First-principles data

| Crystal | Space group | System | Theory | Remark | Result |
|---|---|---|---|---|---|
| gas-phase reaction NbCl4(NH2) → NbCl4 + NH2 | - | - | PBE0-D3(BJ) | not checked against measurements | BDE_298 272.4 kJ/mol; reaction entropy change at 298 K, 1 bar 171 J/(mol K) |
| In-Ga-Zn oxide (amorphous, 2:1:2 metal atomic ratio) | - | Ga atom (bonded to 4 O; to 5 O without the defect; 1.76 Å from the defect) at an O vacancy (charge 0; the missing O was bonded to 1 In, 1 Ga and 2 Zn; nearest metals Zn at 1.6 Å, Ga at 1.8 Å, Zn at 1.8 Å, In at 2.9 Å and Zn at 3.4 Å) | HSE06 on r2SCAN geometries | such values missed their lab check; a learned potential made the glass | ⁷¹Ga quadrupolar coupling constant C_Q 16.3 MHz |
| isolated Pb atom on a suspended pristine 1H-MoTe2 monolayer | - | - | r2SCAN+rVV10 | this method missed its lab check | binding energy at the global-minimum site with respect to the free atom, positive if bound 1.13 eV; ETS − E_free atom for penetration through the sheet 2.45 eV; formation energy at the most stable site, referenced to bulk Pb 1.97 eV; energy of the penetration transition state referenced to bulk Pb 5.55 eV |
| the gas-phase ligand exchange Cu(Me-amd) + AlCl3 → CuCl + Al(Me-amd)Cl2 | - | Me-amd: N,N'-dimethylacetamidinate | PBE0-D3(BJ)//ωB97X-D3(BJ) | not checked against measurements | TS enthalpy at 298 K relative to separated reactants (singlet pathway, step 2 of 2) -233.4 kJ/mol |
| In-Ga-Zn oxide (amorphous, 3:2:1 metal atomic ratio) | - | In atom (bonded to 5 O; to 6 O without the defect; 3.33 Å from the defect) at interstitial H (charge -1; as a hydroxyl; nearest metals Zn at 2.5 Å, Ga at 2.5 Å, In at 2.7 Å, In at 2.8 Å and Ga at 3.0 Å) | HSE06 on r2SCAN geometries | such values missed their lab check, which had only other elements; a learned potential made the glass; metals trap two of the electrons, and in HSE06 such forms are almost never as stable as charge +1 | C_Q (e²qQ/h) of ¹¹⁵In 353 MHz |
| ZnTe | F-43m | 90° Shockley partial, Burgers vector 1/6⟨112⟩, line along ⟨110⟩, glide plane (111), core structure: glide set, unreconstructed, dipole array with cores 20 Å apart | dielectric-dependent r2SCAN hybrid on r2SCAN geometries | the same calculation in r2SCAN missed its lab check; the structures' cores lie at unlike spacings | ΔE_core per unit dislocation length, referenced to the structure most stable in r2SCAN, averaged over the Te-core and Zn-core dislocations 0.000 eV/Å |
| the gas-phase ligand exchange CuI + Si2H6 → CuH + SiH3SiH2I | - | - | collision-limit rate theory on PBE0-D3(BJ)//ωB97X-D3(BJ) | not checked against measurements; no saddle was found, and the real rate may be far lower | log10 of an upper limit on the rate constant (cm³ molecule⁻¹ s⁻¹) at 100 °C in the high-pressure limit -20.5; log10 of an upper limit on the rate constant (cm³ molecule⁻¹ s⁻¹) at 200 °C in the high-pressure limit -18.1; log10 of an upper limit on the rate constant (cm³ molecule⁻¹ s⁻¹) at 300 °C in the high-pressure limit -16.5; log10 of an upper limit on the rate constant (cm³ molecule⁻¹ s⁻¹) at 400 °C in the high-pressure limit -15.4 |
| hydroxylated monoclinic HfO2(-111), with 2.3 terminal OH and 2.3 bridging OH per nm² | - | F atom (bonded to Hf of the surface) of reacted ClF3 (split into ClF2 (on Hf) and F (on Hf)), coverage 0.76 per nm² | r2SCAN ΔSCF on r2SCAN+rVV10 geometries | its lab check passed, but had no case like this; other products may be lower | F 1s binding energy (referenced to the vacuum level of the adsorbate-free surface, calibrated to one measured line) 688.90 eV |